crystal  case  functional  remark  bond dissociation energy at 0 K [eV]
reaction IrOF3(g) → IrOF2(g) + F(g)  -  B2GP-PLYP-D3(BJ)//ωB97X-D3(BJ)  not checked against measurements  2.98
reaction TiCl3(NC4H8)(g) → TiCl2(NC4H8)(g) + Cl(g)  ligand: pyrrolidino  PBE0-D3(BJ)//ωB97X-D3(BJ)  not checked against measurements  4.12